amorphous SiO2 with 4.1 OH per nm², (cyclopentadienyl)trimethoxohafnium adsorbed, 1.45 nm² cell by r²SCAN+rVV10 (remark: one patch of a glass that a learned potential made; the slab has a lower form) → shortest O–H distance between the molecule and the surface (O in the molecule, H in the surface) 1.59 angstrom, max. Δd/d0 of the molecule's Hf-O bonds on adsorption 3 %, adsorbate net charge from Bader analysis 0.10 e